At the PBEsol ΔSCF on r2SCAN geometries level, N on O's site in Cu2O in Pn-3m (charge -1, atom: Cu with 1 N at 1.81 Å and 1 O at 1.87 Å, 1.8 Å from the defect) (remark: such values missed their lab check, which had only other elements) shows a Cu 2p binding energy shift with respect to the pristine bulk of -0.59 eV.
At the HSE06 ΔSCF on r2SCAN geometries level, the Cu_Ge defect in germanium-I (at the measured lattice, charge -3, atom: Cu with 4 Ge at 2.28 Å, part of the defect) (remark: such values missed their lab check, which had only other elements; one k-point can split like atoms by about 0.3 eV) shows a Cu 2p core-level shift with respect to the copper interstitial in the +1 charge state of -1.69 eV.